Ag₂TeO₃ (silver tellurite) (space group P2₁/c) was studied in r2SCAN, where its shear modulus G equals 8 GPa and its elastic modulus equals 23 GPa. normal spinel cobalt gallate was studied in r2SCAN+U, where its shear modulus G equals 81 GPa and its elastic modulus equals 214 GPa. Within Boltzmann equation in r2SCAN, pyrite-type MgSe₂ (space group Pa3̄) is found to have a r2SCAN coherence fraction κC/(κP + κC) at 300 K of 2.39 %, a highest-to-lowest directional ratio of lattice thermal conductivity κl at 300 K obtained by solving the BTE with r2SCAN force constants of 1.00, a lowest directional κL at 300 K (r2SCAN, phonon BTE) of 6.41 W/mK, a mean relative phonon linewidth at 300 K (r2SCAN) of 1.2 % and a direction-averaged lattice contribution to the thermal conductivity at 300 K from Boltzmann transport theory at the r2SCAN level of 6.41 W/mK. MnPdO4 (space group Fdd2) was studied in r2SCAN, where its ΔHf equals -1.21 eV/atom.